the Mo/Ta3SiN2/Mo sandwich with bcc (110) leads and ~10 Å of melt-quenched Ta3SiN2 (lowest-energy of 3 small samples, layers listed bottom to top, close-packed rows parallel) was studied in r2SCAN (remark: a learned potential made the glass), where its Bader charge of interlayer N, averaged over atoms equals -1.70 e, its Bader charge of interlayer Ta, averaged over atoms equals 1.33 e and its Bader charge of interlayer Si, averaged over atoms equals -0.81 e.
the hcp Ru(0001) / about 20 Å of melt-quenched TaN / hcp Ru(0001) junction (the lowest in energy of 3 small samples, listed from the bottom up, close-packed rows parallel) was studied in r2SCAN (remark: a learned potential made the glass), where its Bader charge of interlayer N, averaged over atoms equals -1.67 e and its Bader charge of interlayer Ta, averaged over atoms equals 1.74 e.